Simulation summary

VTaCB [P-6m2], on the lattice of VTaCN; DFT (PBEsol); mean density of states in a window of roughly ±0.2 eV centred on EF 0.315 states/eV per atom; mean Fermi velocity ⟨vF⟩ 4.672 10⁵ m/s; Drude ħω_p (rms average over x, y and z) 4.245 eV; basal-plane Drude plasma energy ħω_p 3.623 eV; free-carrier plasma energy in the c direction 5.274 eV; (ρλ)_avg over directions 13.93 10⁻¹⁶ Ω m²